DFT results

crystal; space group; theory; compression modulus [GPa]
Ca2Pt2Sb; C2/c; DFT (r2SCAN); 84